Computed values

According to r2SCAN, the $\mathrm{V_{Ba}}^{×}$ defect in tetragonal BaNi$_2$SnSb in No. 129 (30-atom supercell, elemental reference states) has an energy of formation of 3.65 eV. At the PBEsol level, the $\mathrm{V_{Tl}}^{×}$ defect in cubic CaTl$_3$ in No. 221 (32-atom cell, Ca-rich growth conditions) (remark: doubtful) shows an energy of formation of 0.44 eV. At the HSE06 level, the $\mathrm{V_{Al}}^{×}$ defect in tetragonal Ca$_2$AlO$_4$ in No. 139 (35-atom supercell, elemental reference states) (remark: doubtful: it includes the strain energy of another functional's geometry) shows an energy of formation of 13.61 eV. At the LDA level, a neutral Zr-on-Pd antisite (site 2 of 5) in ZrPd14In in P4/mmm (32-atom cell, from the pure elements) (remark: doubtful: it includes the strain energy of another functional's geometry) shows an energy of formation of -3.60 eV. According to PET-OMat-S (machine-learned potential), the $\mathrm{Fe_{Ni}}^{×}$ defect (next to 4 Ni, 4 Pd and 4 Pt) in orthorhombic FePtPd$_2$Ni$_4$ in No. 47 (32-atom supercell, elemental reference states) has an energy of formation of -0.31 eV. At the HSE06 level, the $\mathrm{Li_{i}}^{×}$ defect in cubic Fr$_2$LiInCl$_6$ in No. 225 (30-atom supercell, elemental reference states) (remark: doubtful: it includes the strain energy of another functional's geometry) shows an energy of formation of -0.07 eV. According to PBEsol, the $\mathrm{Ar_{i}}^{×}$ defect in rhombohedral Sc$_8$CS$_4$ in No. 166 (26-atom supercell, elemental reference states) has an energy of formation of 3.73 eV. According to HSE06, the $\mathrm{H_{i}}^{×}$ defect in tetragonal VMoPt$_{14}$ in No. 123 (32-atom supercell, elemental reference states) (remark: doubtful: it includes the strain energy of another functional's geometry) has an energy of formation of 0.30 eV. According to r2SCAN, the $\mathrm{V_{Ti}}^{×}$ defect (site 2 of 2) in tetragonal Ti$_3$Sb in No. 139 (36-atom cell, Ti-rich growth conditions) has an energy of formation of 1.58 eV. According to r2SCAN+SOC, the $\mathrm{I_{Mo}}^{×}$ defect in rhombohedral Mo$_3$Se$_3$I in No. 148 (28-atom supercell, elemental reference states) (remark: doubtful: it includes the strain energy of another functional's geometry) has an energy of formation of 4.66 eV. According to PBEsol, a neutral As vacancy (site 2 of 7) in In4GaAl2As7 in R3m (42-atom cell, from the pure elements) (remark: doubtful) has an energy of formation of 2.66 eV. At the PBEsol level, the $\mathrm{P_{Al}}^{×}$ defect (site 1 of 2) in orthorhombic ordered Ga$_{0.5}$Al$_{0.5}$P in No. 25 (48-atom supercell, elemental reference states) shows an energy of formation of 2.87 eV.